Simulation summary

amorphous-phase In2O3, O atom (bonded to 4 In; 2.74 Å from the defect) at interstitial H (charge -1; as a hydroxyl; nearest metals In at 2.6 Å, In at 2.7 Å, In at 2.7 Å, In at 2.7 Å and In at 2.9 Å)
functional: DFT (r2SCAN)
remark: not checked against measurements; a learned potential made the glass; it may ionize in a larger cell; metals trap two of the electrons, and in HSE06 such forms are almost never as stable as charge +1; without the cell's charged background, about 0.2 eV higher per unit of positive charge; with the core hole its sign may differ
initial-state O 1s core-level shift (CLS) from the mean O binding energy in the defect-free film: 0.06 eV
change in the atom's initial-state O 1s binding energy on introducing the defect: 0.19 eV

amorphous In-Ga oxide (In:Ga = 1:2), O atom (bonded to 2 In and 1 Ga; 2.60 Å from the defect) at an O vacancy (charge +2; the missing O was bonded to 2 In and 1 Ga; nearest metals Ga at 2.0 Å, In at 2.1 Å, In at 2.5 Å, In at 3.0 Å and In at 3.2 Å)
functional: DFT (r2SCAN)
remark: not checked against measurements; a learned potential made the glass; without the cell's charged background, about 0.2 eV higher per unit of positive charge; with the core hole its sign may differ
initial-state O 1s core-level shift (CLS) from the mean O binding energy in the defect-free film: 0.39 eV
change in the atom's initial-state O 1s binding energy on introducing the defect: 0.48 eV

amorphous ternary oxide containing indium and gallium in a mole ratio of 2 to 1, O atom (of a hydroxyl; neighbours In at 2.09 Å (which has 7 O), In at 2.19 Å (6 O), In at 2.36 Å (6 O); H at 1.006 Å; 1.01 Å from the defect) at interstitial H (charge +1; as a hydroxyl; nearest metals In at 2.3 Å, In at 2.5 Å, In at 2.8 Å, In at 2.8 Å and In at 2.8 Å)
functional: DFT (r2SCAN)
remark: not checked against measurements; a learned potential made the glass; without the cell's charged background, about 0.2 eV higher per unit of positive charge; with the core hole its sign may differ
initial-state O 1s core-level shift (CLS) from the mean O binding energy in the defect-free film: 0.30 eV
change in the atom's initial-state O 1s binding energy on introducing the defect: 0.68 eV

amorphous Ga-Zn oxide (Ga:Zn = 1:1), O atom (bonded to 1 Ga and 3 Zn; 3.75 Å from the defect) at an O vacancy holding two H (charge +2; as one H on metal and a hydroxyl; the missing O was bonded to 2 Ga and 1 Zn; nearest metals Ga at 1.7 Å, Ga at 1.9 Å, Zn at 2.3 Å, Zn at 2.7 Å and Ga at 3.4 Å)
functional: DFT (r2SCAN)
remark: not checked against measurements; a learned potential made the glass; without the cell's charged background, about 0.2 eV higher per unit of positive charge; with the core hole its sign may differ
initial-state O 1s core-level shift (CLS) from the mean O binding energy in the defect-free film: 0.29 eV
change in the atom's initial-state O 1s binding energy on introducing the defect: 0.16 eV

amorphous ternary oxide containing indium and zinc in a mole ratio of 1 to 2, O atom (bonded to 3 In and 1 Zn; 3.70 Å from the defect) at interstitial H (charge +1; as a hydroxyl; nearest metals Zn at 2.4 Å, Zn at 2.5 Å, Zn at 2.6 Å, Zn at 2.7 Å and In at 2.7 Å)
functional: DFT (r2SCAN)
remark: not checked against measurements; a learned potential made the glass; without the cell's charged background, about 0.2 eV higher per unit of positive charge; with the core hole its sign may differ
initial-state O 1s core-level shift (CLS) from the mean O binding energy in the defect-free film: 0.02 eV
change in the atom's initial-state O 1s binding energy on introducing the defect: 0.08 eV

amorphous ternary oxide containing gallium and zinc in a mole ratio of 5 to 1, O atom (bonded to 3 Ga; 2.84 Å from the defect) at two interstitial H from a split H2 (charge 0; as one H on metal and a hydroxyl; the metals nearest to either H are Ga at 1.6 Å, Ga at 2.4 Å, Ga at 2.5 Å, Zn at 2.8 Å and Ga at 3.0 Å)
functional: DFT (r2SCAN)
remark: not checked against measurements; a learned potential made the glass; with the core hole its sign may differ
initial-state O 1s core-level shift (CLS) from the mean O binding energy in the defect-free film: 0.00 eV
change in the atom's initial-state O 1s binding energy on introducing the defect: -0.21 eV

amorphous ternary oxide containing indium and gallium in a mole ratio of 1 to 5, O atom (bonded to 3 Ga; 3.69 Å from the defect) at an O vacancy (charge 0; the missing O was bonded to 1 In and 2 Ga; nearest metals Ga at 1.3 Å, Ga at 1.8 Å, In at 2.4 Å, Ga at 3.3 Å and Ga at 3.6 Å)
functional: DFT (r2SCAN)
remark: not checked against measurements; a learned potential made the glass; with the core hole its sign may differ
initial-state O 1s core-level shift (CLS) from the mean O binding energy in the defect-free film: 0.24 eV
change in the atom's initial-state O 1s binding energy on introducing the defect: -0.03 eV

amorphous In-Ga-Zn oxide (In:Ga:Zn = 3:2:1), O atom (bonded to 3 In and 1 Zn; 3.47 Å from the defect) at an O vacancy (charge +2; the missing O was bonded to 1 In and 2 Ga; nearest metals In at 1.9 Å, Ga at 2.2 Å, Ga at 2.7 Å, Ga at 3.4 Å and Ga at 3.5 Å)
functional: DFT (r2SCAN)
remark: not checked against measurements; a learned potential made the glass; includes a lasting rearrangement of the glass; without the cell's charged background, about 0.2 eV higher per unit of positive charge; with the core hole its sign may differ
initial-state O 1s core-level shift (CLS) from the mean O binding energy in the defect-free film: 0.28 eV
change in the atom's initial-state O 1s binding energy on introducing the defect: -0.13 eV

amorphous In-Ga-Zn oxide (In:Ga:Zn = 5:1:6), O atom (bonded to 2 In and 2 Zn; 2.94 Å from the defect) at interstitial H (charge -1; as H on metal; nearest metals Zn at 1.6 Å, In at 2.6 Å, Zn at 2.7 Å, Ga at 3.1 Å and Zn at 3.1 Å)
functional: DFT (r2SCAN)
remark: not checked against measurements; a learned potential made the glass; usually not the lowest form at this charge; includes a lasting rearrangement of the glass; without the cell's charged background, about 0.2 eV higher per unit of positive charge; with the core hole its sign may differ
initial-state O 1s core-level shift (CLS) from the mean O binding energy in the defect-free film: -0.12 eV
change in the atom's initial-state O 1s binding energy on introducing the defect: -0.12 eV

non-crystalline In–Ga–Zn oxide with [In]:[Ga]:[Zn] = 1:3:6, O atom (bonded to 1 In and 2 Ga; 3.27 Å from the defect) at an O vacancy (charge 0; the missing O was bonded to 1 Ga and 3 Zn; nearest metals Zn at 1.7 Å, Zn at 1.7 Å, Zn at 1.9 Å, Ga at 2.1 Å and Ga at 3.3 Å)
functional: DFT (r2SCAN)
remark: not checked against measurements; a learned potential made the glass; with the core hole its sign may differ
initial-state O 1s core-level shift (CLS) from the mean O binding energy in the defect-free film: -0.33 eV
change in the atom's initial-state O 1s binding energy on introducing the defect: 0.02 eV

amorphous ternary oxide containing gallium and zinc in a mole ratio of 1 to 2, O atom (neighbours Ga at 1.92 Å (which has 4 O), Zn at 1.99 Å (4 O), Zn at 2.00 Å (4 O), Zn at 2.01 Å (4 O)), defect-free, melt-quenched sample 7
functional: DFT (r2SCAN)
remark: not checked against measurements; a learned potential made the glass
initial-state O 1s core-level shift (CLS) from the mean O binding energy in the defect-free film: 0.17 eV

amorphous-phase Ga2O3, O atom (bonded to 3 Ga; 3.00 Å from the defect) at an O vacancy (charge 0; the missing O was bonded to 3 Ga; nearest metals Ga at 1.6 Å, Ga at 1.7 Å, Ga at 1.8 Å, Ga at 3.2 Å and Ga at 3.4 Å)
functional: DFT (r2SCAN)
remark: not checked against measurements; a learned potential made the glass; with the core hole its sign may differ
initial-state O 1s core-level shift (CLS) from the mean O binding energy in the defect-free film: 0.18 eV
change in the atom's initial-state O 1s binding energy on introducing the defect: -0.02 eV

amorphous Ga-Zn oxide (Ga:Zn = 1:5), O atom (bonded to 1 Ga and 3 Zn; 3.14 Å from the defect) at interstitial H (charge -1; as a hydroxyl; nearest metals Ga at 2.4 Å, Zn at 2.4 Å, Zn at 2.8 Å, Zn at 3.0 Å and Zn at 3.1 Å)
functional: DFT (r2SCAN)
remark: not checked against measurements; a learned potential made the glass; metals trap two of the electrons, and in HSE06 such forms are almost never as stable as charge +1; includes a lasting rearrangement of the glass; without the cell's charged background, about 0.2 eV higher per unit of positive charge; with the core hole its sign may differ
initial-state O 1s core-level shift (CLS) from the mean O binding energy in the defect-free film: 0.51 eV
change in the atom's initial-state O 1s binding energy on introducing the defect: -0.05 eV

non-crystalline In–Ga–Zn oxide with [In]:[Ga]:[Zn] = 2:3:1, O atom (bonded to 2 In and 1 Ga; 3.84 Å from the defect) at interstitial H (charge +1; as a hydroxyl; nearest metals Ga at 2.5 Å, In at 2.7 Å, In at 2.9 Å, Zn at 3.1 Å and Ga at 3.1 Å)
functional: DFT (r2SCAN)
remark: not checked against measurements; a learned potential made the glass; without the cell's charged background, about 0.2 eV higher per unit of positive charge; with the core hole its sign may differ
initial-state O 1s core-level shift (CLS) from the mean O binding energy in the defect-free film: -0.26 eV
change in the atom's initial-state O 1s binding energy on introducing the defect: 0.14 eV

amorphous ternary oxide containing indium and zinc in a mole ratio of 1 to 3, O atom (bonded to 3 In and 1 Zn; 2.88 Å from the defect) at an O vacancy holding one H (charge -1; as H on metal; the missing O was bonded to 2 In and 2 Zn; nearest metals Zn at 1.9 Å, In at 1.9 Å, Zn at 2.1 Å, In at 2.4 Å and Zn at 2.7 Å)
functional: DFT (r2SCAN)
remark: not checked against measurements; a learned potential made the glass; it may ionize in a larger cell; metals trap two of the electrons, and in HSE06 such forms are almost never as stable as charge +1; without the cell's charged background, about 0.2 eV higher per unit of positive charge; with the core hole its sign may differ
initial-state O 1s core-level shift (CLS) from the mean O binding energy in the defect-free film: 0.05 eV
change in the atom's initial-state O 1s binding energy on introducing the defect: 0.03 eV

non-crystalline In–Ga–Zn oxide with [In]:[Ga]:[Zn] = 2:1:3, O atom (bonded to 2 In and 2 Zn; 2.17 Å from the defect) at an O vacancy holding two H (charge +2; as one H on metal and a hydroxyl; the missing O was bonded to 4 In; nearest metals In at 2.2 Å, In at 2.2 Å, In at 2.5 Å, Zn at 3.0 Å and In at 3.1 Å)
functional: DFT (r2SCAN)
remark: not checked against measurements; a learned potential made the glass; includes a lasting rearrangement of the glass; without the cell's charged background, about 0.2 eV higher per unit of positive charge; with the core hole its sign may differ
initial-state O 1s core-level shift (CLS) from the mean O binding energy in the defect-free film: 0.04 eV
change in the atom's initial-state O 1s binding energy on introducing the defect: 0.32 eV

amorphous In-Ga-Zn oxide (In:Ga:Zn = 1:1:2), O atom (bonded to 2 Ga and 1 Zn; to 1 Ga and 2 Zn without the defect; 3.23 Å from the defect) at an O vacancy with one H 2.2 Å away (charge -1; as H on metal; the missing O was bonded to 2 Ga and 1 Zn; the metals nearest to the vacant site are Ga at 1.6 Å, Zn at 1.7 Å, Ga at 2.7 Å, Zn at 3.1 Å and Zn at 3.2 Å)
functional: DFT (r2SCAN)
remark: not checked against measurements; a learned potential made the glass; metals trap two of the electrons, and in HSE06 such forms are almost never as stable as charge +1; includes a lasting rearrangement of the glass; without the cell's charged background, about 0.2 eV higher per unit of positive charge; with the core hole its sign may differ
initial-state O 1s core-level shift (CLS) from the mean O binding energy in the defect-free film: 0.08 eV
change in the atom's initial-state O 1s binding energy on introducing the defect: 0.50 eV

amorphous ternary oxide containing indium and zinc in a mole ratio of 5 to 1, O atom (bonded to 3 In; to 4 In without the defect; 2.87 Å from the defect) at interstitial H (charge -1; as H on metal; nearest metals In at 1.9 Å, In at 1.9 Å, In at 3.2 Å, In at 3.2 Å and In at 3.5 Å)
functional: DFT (r2SCAN)
remark: not checked against measurements; a learned potential made the glass; usually not the lowest form at this charge; includes a lasting rearrangement of the glass; without the cell's charged background, about 0.2 eV higher per unit of positive charge; with the core hole its sign may differ
initial-state O 1s core-level shift (CLS) from the mean O binding energy in the defect-free film: -0.15 eV
change in the atom's initial-state O 1s binding energy on introducing the defect: -0.33 eV

non-crystalline In–Ga–Zn oxide with [In]:[Ga]:[Zn] = 2:1:1, O atom (bonded to 3 In; 2.81 Å from the defect) at an O vacancy holding one H (charge +1; as H on metal; the missing O was bonded to 1 In, 2 Ga and 1 Zn; nearest metals Ga at 1.8 Å, Zn at 1.8 Å, In at 2.2 Å, Ga at 2.9 Å and In at 3.7 Å)
functional: DFT (r2SCAN)
remark: not checked against measurements; a learned potential made the glass; without the cell's charged background, about 0.2 eV higher per unit of positive charge; with the core hole its sign may differ
initial-state O 1s core-level shift (CLS) from the mean O binding energy in the defect-free film: -0.07 eV
change in the atom's initial-state O 1s binding energy on introducing the defect: 0.03 eV

amorphous ternary oxide containing gallium and zinc in a mole ratio of 2 to 1, O atom (neighbours Ga at 1.87 Å (which has 4 O), Ga at 1.87 Å (4 O), Zn at 1.92 Å (4 O); 3.9 Å from the defect) at an O vacancy (charge 0; the missing O was bonded to 3 Ga; nearest metals Ga at 1.4 Å, Ga at 2.2 Å, Ga at 2.8 Å, Zn at 3.3 Å and Ga at 3.3 Å)
functional: DFT (r2SCAN)
remark: not checked against measurements; a learned potential made the glass; with the core hole its sign may differ
initial-state O 1s core-level shift (CLS) from the mean O binding energy in the defect-free film: 0.63 eV
change in the atom's initial-state O 1s binding energy on introducing the defect: 0.86 eV

low-density amorphous structure of InGaZnO4 at 5.53 grams per cubic centimetre, O atom (bonded to 1 Ga and 3 Zn; 3.76 Å from the defect) at interstitial H (charge +1; as a hydroxyl; nearest metals Ga at 2.3 Å, Zn at 2.4 Å, Zn at 2.5 Å, Zn at 2.5 Å and Ga at 2.9 Å)
functional: DFT (r2SCAN)
remark: not checked against measurements; a learned potential made the glass; without the cell's charged background, about 0.2 eV higher per unit of positive charge; with the core hole its sign may differ
initial-state O 1s core-level shift (CLS) from the mean O binding energy in the defect-free film: 0.17 eV
change in the atom's initial-state O 1s binding energy on introducing the defect: 0.23 eV

amorphous ternary oxide containing indium and gallium in a mole ratio of 1 to 1, O atom (bonded to 3 In and 1 Ga; to 2 In and 1 Ga without the defect; 3.84 Å from the defect) at interstitial H (charge -1; as a hydroxyl; nearest metals In at 2.4 Å, Ga at 2.6 Å, In at 2.8 Å, Ga at 3.1 Å and Ga at 3.3 Å)
functional: DFT (r2SCAN)
remark: not checked against measurements; a learned potential made the glass; metals trap two of the electrons, and in HSE06 such forms are almost never as stable as charge +1; without the cell's charged background, about 0.2 eV higher per unit of positive charge; with the core hole its sign may differ
initial-state O 1s core-level shift (CLS) from the mean O binding energy in the defect-free film: 0.21 eV
change in the atom's initial-state O 1s binding energy on introducing the defect: 0.00 eV

amorphous In-Zn oxide (In:Zn = 1:1), O atom (bonded to 2 In and 2 Zn; 1.94 Å from the defect) at interstitial H (charge +1; as a hydroxyl; nearest metals Zn at 2.5 Å, Zn at 2.5 Å, Zn at 2.5 Å, In at 2.7 Å and In at 2.8 Å)
functional: DFT (r2SCAN)
remark: not checked against measurements; a learned potential made the glass; includes a lasting rearrangement of the glass; without the cell's charged background, about 0.2 eV higher per unit of positive charge; with the core hole its sign may differ
initial-state O 1s core-level shift (CLS) from the mean O binding energy in the defect-free film: 0.29 eV
change in the atom's initial-state O 1s binding energy on introducing the defect: 0.28 eV

amorphous ternary oxide containing indium and gallium in a mole ratio of 3 to 1, O atom (neighbours In at 2.10 Å (which has 5 O), In at 2.14 Å (5 O), In at 2.18 Å (5 O); 2.86 Å from the defect) at an O vacancy (charge +2; the missing O was bonded to 4 In; nearest metals In at 2.2 Å, In at 2.4 Å, In at 2.7 Å, In at 2.7 Å and In at 3.3 Å)
functional: DFT (r2SCAN)
remark: not checked against measurements; a learned potential made the glass; includes a lasting rearrangement of the glass; without the cell's charged background, about 0.2 eV higher per unit of positive charge; with the core hole its sign may differ
initial-state O 1s core-level shift (CLS) from the mean O binding energy in the defect-free film: -0.29 eV
change in the atom's initial-state O 1s binding energy on introducing the defect: -0.65 eV